Calculated properties

rutile germanium(IV) oxide in P42/mnm, #136, N_{O}, net spin moment: 0 μB for charge +5, 1 μB for charge +4, metastable defect configuration for charge +4
functional: HSE06
remark: it has rearranged away from the named sites; the same atoms are lower as another defect; an unsure charge correction; from an extrapolated curve; such barriers missed their lab check, and real ones can be far lower
classical capture barrier from the configuration-coordinate curves (electron capture at charge +5): 0.02 eV
Marcus capture barrier (electron capture at charge +5): 0.00 eV
Marcus capture barrier (hole capture at charge +4): 0.22 eV

sapphire (aluminum(III) oxide), Zn_{Al}–H_{i} center, net spin moment: 2 μB for charge +2, 1 μB for charge +1
functional: r2SCAN
remark: it has rearranged away from the named sites; one charge would lose its carrier to a band; such values missed their lab check
relaxation energy (charge +1, from the geometry of charge +2): 1.10 eV